HSE06 (partly with r²SCAN force constants) + T-matrix and Boltzmann transport predicts that a vanadium-for-C substitution in zinc-blende silicon carbide (1×10²⁰ cm⁻³ defects in the +3 charge state, V displaced on relaxation into an interstitial–vacancy-like pair, without phonon–carrier scattering) (remark: the same calculation in r2SCAN missed its lab check on dopants that give free carriers; may not be converged in the phonon mesh) has a lattice thermal conductivity at 300 K with defect scattering from the mass difference only of 304 W m-1 K-1.